DFT results

| Compound | Case | Theory | Remark | Result |
|---|---|---|---|---|
| Mn_Al substitutional defect at the coincidence interface between RuAl(110) and O-terminated SiO2(0001) (α-quartz) | solute coverage 1 atom per 1.26 nm², 10:6 coincidence cell, 0° rotation, SiO2 strained 1.1% and -1% | DFT (PBEsol) | the same calculation in r2SCAN missed its lab check; an idealized interface, with no sites tried inside the SiO2; the partner has distorted; the interface was relaxed in a higher electronic state; the conductor would break within itself first; the fracture surfaces are metastable; the bare oxygen-rich face may have a lower form | Δ(2γ_int) per solute atom in the Rice-Wang model, solute on the RuAl fracture surface (negative = embrittling) -0.33 eV |
| MFM capacitor at V = 0 (film: Pca21 ZrO2 (001), both electrodes: TiN (111) with Ti termination) | 8 cation planes thick, rock-salt TiN strained to fit the film, abrupt single-domain model, polarization counted from cubic fluorite, with 1/2 O removed and 1/2 N added for each outermost cation at its top interface, at the bottom electrode | LDA on r²SCAN+rVV10 geometries | the same calculation in r2SCAN+rVV10 missed its lab check; a band edge is near the Fermi level in r2SCAN+rVV10, so carriers may spill into the film; electrons in the film probably pin an interface's barrier; includes any change in the interface's bonding | ΔΦB for electrons (P away from electrode − P toward electrode) 0.47 eV |